Simulation summary

[PBEsol] tetragonal AgIn2PSe2 (space group I-4m2), (100) surface plane, film 4.2 angstroms in thickness: electron affinity = 4.2 eV
[PBEsol] orthorhombic CdHg6SeTe6 (space group Imm2): shear modulus (Hill average) = 14.22 GPa, Young's modulus (Hill average) = 38.43 GPa, Poisson's ratio (Hill average) = 0.351, longitudinal speed of sound in a polycrystal = 2.847 km/s, transverse speed of sound in a polycrystal = 1.365 km/s, elastic Debye temperature = 141.6 K
[HSE12s] Hf2Zr4CN5 (space group Pmmm), neutral Zr vacancy (site 1 of 3), 48-atom cell: density of states within about 0.4 eV of the Fermi level = 0.238 states/eV per atom
[PBEsol] triclinic In5GaN4As2 (space group P1), tin-on-arsenic substitution (next to 1 Ga and 3 In), 1/4 substitution: density of states within about 0.4 eV of the Fermi level = 0.099 states/eV per atom
[WC] tetragonal FeNi4Zn3 (space group P4/mmm), platinum-on-nickel substitution (next to 4 Ni and 8 Zn), doped with 25% platinum: density of states within about 0.4 eV of the Fermi level = 0.537 states/eV per atom, spin polarisation near the Fermi level = -39.43 %, net spin moment of the cell = 3.694 μB, largest spin moment on one atom = 2.942 μB
[r2SCAN+D3(BJ)-ATM] cubic MoAl (space group Fd-3m) (remark: doubtful): mean Fermi velocity = 4.625 10⁵ m/s
[r2SCAN] tetragonal Hf4GaSi (space group I422): bulk modulus = 136 GPa
[PBEsol] trigonal Ba6As4BiSb (space group P31m): shear modulus (Hill average) = 14.88 GPa, Young's modulus (Hill average) = 38.96 GPa, highest zone-centre vibration of the computed cell = 190.0 cm⁻¹, energy of mixing from Ba3As2Bi and Ba3As2Sb in the P-62m structure = 0.651 meV/atom, Poisson's ratio (Hill average) = 0.309, longitudinal speed of sound in a polycrystal = 3.179 km/s
[PBEsol] triclinic ZnVO3 (space group P-1), (001) surface plane, film 10.0 angstroms in thickness: surface energy = 0.5 J/m2
[LDA] VMoMnFeAl (space group R3m), (11-20) surface, 6.1 Å film (remark: doubtful: it includes the strain energy of another functional's geometry): surface energy = 3.1 J/m2
[r2SCAN] BaVAs2O8 (space group C2/m), (100) surface, 8.2 Å film: mean distance to the nearest neighbour = 1.751 Å, distance between the film's outermost nuclei = 7.761 Å, shortest distance between two atoms = 1.580 Å
[PBEsol] rhombohedral BaV3O8 (space group R-3), chlorine-on-oxygen substitution (3-fold site), 1/24 substitution: density of states within about 0.4 eV of the Fermi level = 0.313 states/eV per atom, spin polarisation near the Fermi level = 91.20 %, net spin moment of the cell = 4 μB, largest spin moment on one atom = 0.984 μB
[r2SCAN] orthorhombic TiCo3Al2 (space group Cmmm), (010) surface plane, film 12.2 angstroms in thickness: mean distance to the nearest neighbour = 2.454 Å, distance between the film's outermost nuclei = 10.39 Å, shortest distance between two atoms = 2.412 Å
[HSE12] Sr5CaO6 (space group C2/m), (010) surface, 10.8 Å film: computed band gap = 3.2 eV
[r2SCAN+rVV10] trigonal HfZrTaS6 (space group P3m1), niobium-on-tantalum substitution, 1/4 substitution: lattice constant a = 3.561 Å, lattice constant c = 17.65 Å, mean distance from the doped site to its 6 nearest neighbours = 2.526 Å, change in volume per atom = 0.184 %
[r2SCAN] trigonal Nb3VGa2C2 (space group P3m1), (11-20) surface plane, film 4.6 angstroms in thickness: surface energy = 2.4 J/m2